Formula	Symmetry	System	Functional	Remark	Result
indium orthotantalate	#12	substitutional W on the Ta site, substituted fraction x = 1/6	r2SCAN+D3(BJ)	-	calculated widest gap near the Fermi level 3.059 eV; calculated gap between filled and empty levels 0.934 eV
Sr3Au2Rh2Ge4	#12	substitutional Ir on the Rh site, substituted fraction x = 1/6	PET-OMat-S (machine-learned potential)	-	substitution energy 0.3 eV
Sc4MoAl3	#139	neutral Sc-on-Al antisite (8-fold site), calculated in a cell of 32 atoms	DFT-LDA	-	density of states within about 0.4 eV of the Fermi level 0.690 states/eV per atom
LaYCu2O4 (11-20) surface	#164	5.5 Å thin film	HISS+SOC	-	calculated smallest direct gap 3.587 eV
Sr2PdCuAs2	#187	substitutional Ca on the Sr site, substituted fraction x = 1/8	r2SCAN meta-GGA	doubtful: the k-mesh, or the interpolation on it, may be too coarse	density of states within about 0.4 eV of the Fermi level 0.257 states/eV per atom
D019 trinickel aluminide	-	neutral vacancy on the Al sublattice, 24-site supercell, μ_Ni at the Ni-rich limit	SevenNet-l3i5 (machine-learned potential)	-	formation energy 1.6 eV
ScPtGaAl	-	(110) slab, roughly 12 angstroms thick, using the ordered phase's crystallographic axes	HSE12s	-	density of states within about 0.2 eV of the Fermi level 0.407 states/eV per atom
SrVCoP2 (100) surface	#119	3.8 Å thin film	WC	-	work function 3.8 eV